Simulation summary

r²SCAN on HSE06 geometries run on β-trisilicon tetranitride, Y substituting for Si, charge -2, spin 1/2, about Cs symmetry, nucleus: Si with 4 N at 1.72 to 1.73 Å, 7.54 Å from the atom with the most spin (remark: this charge is never the stable one; the isotropic part lacks core polarization) finished: isotropic hyperfine constant a(²⁹Si) = -12.1 MHz, ²⁹Si anisotropic hyperfine parameter b (with A∥ = a + 2b) = -0.61 MHz